Q: What does DFT (PBE) give for K2P2Sn in Ibam?
A: The heat of formation is -0.4 eV/atom.

Q: What does DFT (r2SCAN) give for CuGaO2 in Pna21?
A: The heat of formation is -1.3 eV/atom.

Task: estimate the DFT (r2SCAN) result for antiperovskite FeNNi3.
Answer: heat of formation 0.1 eV/atom

Q: What does DFT (r2SCAN) give for Al3OsSc2 in P63/mmc (spin-unpolarized)?
A: The heat of formation is -0.7 eV/atom.

Q: What does r2SCAN0 give for Rb2NaScF6 in Fm-3m?
A: The heat of formation is -3.7 eV/atom.

Q: What does DFT (r2SCAN) give for LiNSn in R3m?
A: The heat of formation is -0.2 eV/atom.

Task: estimate the r2SCAN+rVV10 result for Bi2O2Se3Sr2 in C2/m.
Answer: heat of formation -1.7 eV/atom

Q: What does DFT (r2SCAN) give for Hf9IrOs3Si in P63/mmc?
A: The heat of formation is -0.6 eV/atom.

Q: What does DFT (r2SCAN) give for ν-BDyO3 in P-1?
A: The heat of formation is -3.4 eV/atom.

Q: What does DFT (PBE) give for Re2Si2Zr in I4/mmm?
A: The heat of formation is -0.3 eV/atom.

Q: What does r2SCAN+U give for RbCrCl4 in P4/mmm?
A: The heat of formation is -1.6 eV/atom.

Task: estimate the r2SCAN+rVV10 result for wurtzite MgSe.
Answer: heat of formation -1.5 eV/atom
Measurements on MgSe (NaCl type (B1), Fm-3m) find a formation enthalpy of -272 kJ/mol (298 K).

Task: estimate the HSEsol result for Na2AuSb in Cmcm.
Answer: heat of formation -0.5 eV/atom

Q: What does DFT (r2SCAN) give for Lu2O5S in P-1?
A: The heat of formation is -2.9 eV/atom.

Task: estimate the r2SCAN+U result for CrFe3O6 in P1.
Answer: heat of formation -1.8 eV/atom

Q: What does r2SCAN+rVV10 give for Pb2CdI6 in P-3m1?
A: The heat of formation is -0.7 eV/atom.